Y2GeCl2, sheet by DFT-HSE06 → calculated max. energy gap near EF 0.686 eV, calculated HOMO-LUMO gap 0.686 eV
RaCd₂As₂ in #164 by DFT-r2SCAN → calculated max. energy gap near EF 0.465 eV, calculated HOMO-LUMO gap 0.465 eV
Zn₆SeTe₅ in #25 by DFT-HSE06 → calculated max. energy gap near EF 1.975 eV, calculated HOMO-LUMO gap 1.975 eV
tetragonal BaTiO₃, point defect Hf_Ti, 12.5% Hf by r2SCAN+rVV10 → calculated max. energy gap near EF 2.376 eV, calculated HOMO-LUMO gap 2.376 eV; vs observed: undoped BaTiO3 (tetragonal, P4mm): band gap 3.2 eV (approximate)
Tl₂MoO₄ in #5, point defect Pb_Tl (6-fold site), 1 in 8 by DFT-HSE06 → calculated max. energy gap near EF 3.063 eV, calculated HOMO-LUMO gap 0.673 eV, total magnetic moment per cell 1 μB, maximum local spin moment 0.202 μB
Ta2O5 in Cmmm, Cr substituting for Ta, 1 in 8 by CAM-B3LYP → calculated max. energy gap near EF 5.673 eV, calculated HOMO-LUMO gap 5.673 eV, total magnetic moment per cell 1 μB, maximum local spin moment 0.981 μB; vs observed: undoped Ta2O5 (phase not stated): band gap 3.9 eV
HPbOI in #62, point defect Sb_Pb, 12.5% Sb by DFT-r2SCAN → calculated max. energy gap near EF 1.614 eV, calculated HOMO-LUMO gap 1.119 eV
β-NaFeO2-type ZnGeN₂, point defect F_N (site 1 of 2), 1 in 16 by mBEEF → calculated max. energy gap near EF 2.321 eV, calculated HOMO-LUMO gap 2.321 eV; vs observed: undoped ZnGeN2 (orthorhombic, Pna21): band gap 3.3 eV (direct)
LiO2 in P21/c by r2SCANh → calculated max. energy gap near EF 4.419 eV, calculated HOMO-LUMO gap 1.509 eV
Cd₆SSe₄Te in #8, neutral point defect V_Cd (site 2 of 6), 36-atom cell by DFT-HSE06 → calculated max. energy gap near EF 1.398 eV, calculated HOMO-LUMO gap 0.000 eV
SrHfO3 in Cmcm, Gd substituting for Sr (4-fold site), 1 in 8 by DFT-HSE06 → calculated max. energy gap near EF 5.291 eV, calculated HOMO-LUMO gap 0.000 eV; vs observed: undoped SrHfO3 (cubic perovskite, Pm-3m): band gap 6.1 eV
CsSnGaF₆ in #1, neutral point defect Gaᵢ, 27-atom cell by DFT-HSE06 → calculated max. energy gap near EF 1.546 eV, calculated HOMO-LUMO gap 1.389 eV, total magnetic moment per cell 1 μB, maximum local spin moment 0.105 μB